Formula & Space group & Case & Theory & Remark & γ$_{surf}$ [J m-2] \\
\hline
K$_2$Mg$_4$Bi$_2$TeSe & No. 4 & (12$\bar{1}$) facet & r2SCAN+rVV10 & - & 0.41 \\
HfTa$_2$N & No. 71 & (110) facet & r2SCAN+rVV10 & - & 2.74 \\
MgTeS3 & P63 & (10-12) surface & r2SCAN+rVV10 & - & 0.47 \\
parsonsite (Pb$_2$UO$_2$(PO$_4$)$_2$) & - & (011) facet & r2SCAN & - & 0.40 \\
magnesium scandium sulfide thiospinel & - & (310) facet & r2SCAN & - & 0.78 \\
In$_4$Se$_3$S & No. 186 & (11$\bar{2}$0) facet & r2SCAN+rVV10 & - & 0.77 \\
sodium tetraselenophosphate & No. 114 & (101) facet & r2SCAN+rVV10 & - & 0.38 \\
HgAl$_2$SiAs$_4$ & No. 121 & (102) facet & r2SCAN & - & 0.70 \\
MgIn$_2$GeN$_4$ & No. 82 & (102) facet & r2SCAN+rVV10 & - & 1.93 \\
Co$_3$Be$_4$B$_2$ & No. 189 & (11$\bar{2}$0) facet, no spin & r2SCAN & - & 2.42 \\
strontium orthovanadate & No. 166 & (10$\bar{1}$1) facet & r2SCAN & - & 0.74 \\
LiCaO & P42/mmc & (001) surface & r2SCAN & perhaps lowered by a distortion & 0.36 \\